HSE06 predicts that In-site Si near the a-HfO2/a-In2O3 interface (3.1 Å from interface 1 on the amorphous In2O3 side) (remark: one site in one model; the glass itself may hold the carrier; includes a wider rearrangement of the stack; this method missed its lab check) has a defect level (+3/+1) above EV of a-In2O3 of 1.35 eV.